r2SCAN predicts that V_O near the a-HfO2/a-In2O3 interface (0.6 Å into the amorphous In2O3 from interface 1, at a site bonded to 1 Hf + 2 In) (remark: one site in one model; one charge is only metastable; the glass itself may hold the carrier; a lower state of another sort isn't counted; a lower structure may be missing; the same calculation in HSE06 missed its lab check) has a defect level (+2/+1) above EV of a-In2O3 of 1.90 eV and a defect level (+2/0) above EV of a-In2O3 of 1.54 eV.